Calculated properties

SnO2 (P42/mnm) with H on 2.08% of the O sites (1.1×10²¹ cm⁻³) (periodic array of neutral dopants, at the undoped r2SCAN lattice, no spin-orbit coupling) was studied in HSE06 on r2SCAN geometries (remark: this method missed its lab check), where its cc component of the optical mass tensor for undoped host bands rigidly filled to the same electron density equals 0.338 mₑ and its free-carrier optical mass for light polarized perpendicular to c (rigid-band host, equal electron concentration) equals 0.416 mₑ.
Si3Ge (P-4m2) with Al on 1.04% of the Si sites (3.8×10²⁰ cm⁻³) (ordered alloy, periodic array of neutral dopants, site beside 2 Si and 2 Ge, at the undoped r2SCAN lattice, site symmetry mm2, no spin-orbit coupling) was studied in DFT-r2SCAN (remark: the same calculation in HSE06 missed its lab check; another form is close in energy, and other methods may prefer it), where its m*_opt along c (rigid-band model of the undoped host at the same hole density) equals 0.322 mₑ and its hole optical effective mass perpendicular to c from the rigid bands of the pristine host at equal carrier density equals 0.325 mₑ.
Within LAK on r2SCAN geometries, W-doped SnO2 (P42/mnm, 4.17% of Sn sites substituted, 1.1×10²¹ cm⁻³) (neutral dopants in a periodic supercell, undoped r2SCAN lattice parameters, without SOC) (remark: the same calculation in HSE06 missed its lab check; dopant states pin the Fermi level, so the carrier count is an estimate) is found to have a cc component of the optical mass tensor for undoped host bands rigidly filled to the same electron density of 0.314 mₑ and a free-carrier optical mass for light polarized perpendicular to c (rigid-band host, equal electron concentration) of 0.383 mₑ.
the P6₃mc phase of ZnO with 2.08% of its zinc atoms replaced by hafnium (8.8×10²⁰ cm⁻³) (neutral dopants in a periodic supercell, undoped r2SCAN lattice parameters, without SOC) was studied in TASK on r2SCAN geometries (remark: the same calculation in HSE06 missed its lab check), where its cc component of the optical mass tensor for undoped host bands rigidly filled to the same electron density equals 0.491 mₑ and its free-carrier optical mass for light polarized perpendicular to c (rigid-band host, equal electron concentration) equals 0.513 mₑ.
Within TASK on r2SCAN+rVV10 geometries, 2H-MoS2 (P63/mmc) containing 2.3×10²¹ cm⁻³ substitutional Re_Mo defects (12.5% of Mo sites) (bulk layered structure, periodically repeated neutral impurities, r2SCAN+rVV10 lattice of the pure host, spin-orbit coupling not included) (remark: the same calculation in HSE06 missed its lab check) is found to have a cc component of the optical mass tensor for undoped host bands rigidly filled to the same electron density of 1.93 mₑ and a free-carrier optical mass for light polarized perpendicular to c (rigid-band host, equal electron concentration) of 0.685 mₑ.
heavily doped InGaZnO4 (R3m) in which 3.1×10²¹ zirconium atoms per cm³ replace 25% of the indium atoms (gallium and zinc occupying different crystal layers, neutral dopant superlattice, r2SCAN cell parameters of the undoped host, SOC excluded) was studied in TASK on r2SCAN geometries (remark: the same calculation in HSE06 missed its lab check), where its cc component of the optical mass tensor for undoped host bands rigidly filled to the same electron density equals 1.07 mₑ and its free-carrier optical mass for light polarized perpendicular to c (rigid-band host, equal electron concentration) equals 0.549 mₑ.
Within DFT-r2SCAN, bulk GaN (P63mc) in which beryllium occupies 6.25% of the gallium positions (impurity density 2.7×10²¹ cm⁻³) (neutral dopants in a periodic supercell, undoped r2SCAN lattice parameters, without SOC) (remark: the same calculation in HSE06 missed its lab check) is found to have a m*_opt along c (rigid-band model of the undoped host at the same hole density) of 1.42 mₑ and a hole optical effective mass perpendicular to c from the rigid bands of the pristine host at equal carrier density of 1.44 mₑ.
Within TASK on r2SCAN geometries, InGaZnO4 (R3m) with Si on 25% of the Zn sites (3.1×10²¹ cm⁻³) (crystal with Ga and Zn in separate layers, periodic array of neutral dopants, at the undoped r2SCAN lattice, no spin-orbit coupling) (remark: the same calculation in HSE06 missed its lab check) is found to have a cc component of the optical mass tensor for undoped host bands rigidly filled to the same electron density of 1.10 mₑ and a free-carrier optical mass for light polarized perpendicular to c (rigid-band host, equal electron concentration) of 0.684 mₑ.
Si3Ge:Sb (P-4m2, [Sb] = 2.5×10²⁰ cm⁻³, 0.694% of Si sites) (ordered alloy, periodic array of neutral dopants, site beside 2 Si and 2 Ge, at the undoped r2SCAN lattice, site symmetry mm2, no spin-orbit coupling) was studied in LAK on r2SCAN geometries (remark: the same calculation in HSE06 missed its lab check; another form is close in energy, and other methods may prefer it), where its cc component of the optical mass tensor for undoped host bands rigidly filled to the same electron density equals 0.359 mₑ and its free-carrier optical mass for light polarized perpendicular to c (rigid-band host, equal electron concentration) equals 0.515 mₑ.
V-substituted 2H-WS2 (P63/mmc, 4.17% of W replaced, N_V = 7.7×10²⁰ cm⁻³) (bulk layered structure, periodically repeated neutral impurities, r2SCAN+rVV10 lattice of the pure host, spin-orbit coupling not included) was studied in r2SCAN on r2SCAN+rVV10 geometries (remark: the same calculation in HSE06 missed its lab check), where its m*_opt along c (rigid-band model of the undoped host at the same hole density) equals 0.957 mₑ and its hole optical effective mass perpendicular to c from the rigid bands of the pristine host at equal carrier density equals 0.728 mₑ.
Si3Ge (P-4m2) with Sb on 6.25% of the Ge sites (7.5×10²⁰ cm⁻³) (ordered alloy, periodic array of neutral dopants, at the undoped r2SCAN lattice, no spin-orbit coupling) was studied in HSE06 on r2SCAN geometries (remark: this method missed its lab check), where its cc component of the optical mass tensor for undoped host bands rigidly filled to the same electron density equals 0.414 mₑ and its free-carrier optical mass for light polarized perpendicular to c (rigid-band host, equal electron concentration) equals 0.443 mₑ.
4H-SiC (P63mc) with B on 6.25% of the Si sites (3.0×10²¹ cm⁻³) (periodic array of neutral dopants, site beside 4 C (hexagonal), at the undoped r2SCAN lattice, site symmetry 3m, no spin-orbit coupling) was studied in LAK on r2SCAN geometries (remark: the same calculation in HSE06 missed its lab check; another form is close in energy, and other methods may prefer it), where its m*_opt along c (rigid-band model of the undoped host at the same hole density) equals 1.07 mₑ and its hole optical effective mass perpendicular to c from the rigid bands of the pristine host at equal carrier density equals 1.15 mₑ.
Within DFT-r2SCAN, Ga-doped 4H-SiC (P6₃mc, 1.56% of Si sites substituted, 7.6×10²⁰ cm⁻³) (periodically repeated neutral dopants, h site coordinated by 4 C, r2SCAN lattice constants of the pristine host, site symmetry 3m, no SOC) (remark: the same calculation in HSE06 missed its lab check; another form is close in energy, and other methods may prefer it) is found to have a m*_opt along c (rigid-band model of the undoped host at the same hole density) of 1.07 mₑ and a hole optical effective mass perpendicular to c from the rigid bands of the pristine host at equal carrier density of 1.12 mₑ.
the P6₃mc phase of GaN with 2.08% of its gallium atoms replaced by germanium (9.2×10²⁰ cm⁻³) (neutral dopants in a periodic supercell, undoped r2SCAN lattice parameters, without SOC) was studied in DFT-r2SCAN (remark: the same calculation in HSE06 missed its lab check), where its cc component of the optical mass tensor for undoped host bands rigidly filled to the same electron density equals 0.389 mₑ and its free-carrier optical mass for light polarized perpendicular to c (rigid-band host, equal electron concentration) equals 0.437 mₑ.
Within LAK on r2SCAN geometries, heavily doped InGaZnO4 (R3m) in which 3.1×10²¹ tin atoms per cm³ replace 25% of the indium atoms (gallium and zinc occupying different crystal layers, neutral dopant superlattice, r2SCAN cell parameters of the undoped host, SOC excluded) (remark: the same calculation in HSE06 missed its lab check) is found to have a cc component of the optical mass tensor for undoped host bands rigidly filled to the same electron density of 0.960 mₑ and a free-carrier optical mass for light polarized perpendicular to c (rigid-band host, equal electron concentration) of 0.555 mₑ.
Within LAK on r2SCAN geometries, InGaZnO4 (R3m) with Zr on 25% of the Zn sites (3.1×10²¹ cm⁻³) (crystal with Ga and Zn in separate layers, periodic array of neutral dopants, at the undoped r2SCAN lattice, no spin-orbit coupling) (remark: the same calculation in HSE06 missed its lab check) is found to have a cc component of the optical mass tensor for undoped host bands rigidly filled to the same electron density of 1.04 mₑ and a free-carrier optical mass for light polarized perpendicular to c (rigid-band host, equal electron concentration) of 0.694 mₑ.